With PBE, we obtain for ZnWO4 (space group P2/c) (remark: doubtful) a hole eff. mass (directional harmonic avg.) of 1.748 mₑ.

With PBE, we obtain for Co$_{2}$CuAg (space group P3m1) a net magnetization of 0.8 μ_B/atom.

With PET-OMat-S (machine-learned potential), we obtain for Hf$_{2}$Zr$_{5}$CN$_{6}$ (space group Cm) (remark: without LO-TO splitting) a maximum zone-center phonon frequency (no LO-TO splitting) of 589 cm^-1.

With r2SCAN, we obtain for InBC (space group P$\bar{6}$m2) a volume of 12 Å^3/atom.